Task: estimate the r2SCAN with spin–orbit coupling + Boltzmann transport result for Ru2Al3 intermetallic (space group I4/mmm) (remark: the same calculation in r2SCAN missed its lab check).
Answer: phonon-limited resistivity at 373 K (along a) 8.72 μΩ cm, phonon-limited resistivity at 373 K (along c) 30.0 μΩ cm and phonon-limited resistivity at 373 K (averaged over directions) 11.4 μΩ cm